First-principles data

compound & space group & system & method & net atomic charge of F from Bader analysis, defect charge state -3 [e] \\
\hline
cristobalite-like GeSe$_2$ & I$\bar{4}$2d & F replacing Se & r²SCAN+rVV10 & -0.76 \\